DFT results

* amorphous InGaZnO4, O atom (bonded to 1 Ga and 3 Zn; 3.60 Å from the defect) at an O vacancy holding two H (charge 0; as two H on metals; the missing O was bonded to 1 Ga and 3 Zn; nearest metals Zn at 1.7 Å, Zn at 1.9 Å, Zn at 2.5 Å, Ga at 3.1 Å and In at 3.4 Å): r2SCAN (remark: such values missed their lab check; a learned potential made the glass) C_Q (e²qQ/h) of ¹⁷O -2.53 MHz, η$_Q$ 0.79